Simulation summary

1. intermetallic ZrFeRhGa [F-43m, cubic], external pressure of 3 GPa: DFT (LDA) computed band gap 0.00 eV